DFT results

## hcp Ru(0001) substrate with a thin melt-and-quench Al2O3 coating, layer areal density 49 atoms/nm², average of 2 samples, 101 Å² in-plane cell
r²SCAN results
remark: a learned potential made the layer
average Ru–Al bond length between deposited atoms and the substrate: 2.85 Å
average Ru–O bond length between deposited atoms and the substrate: 2.13 Å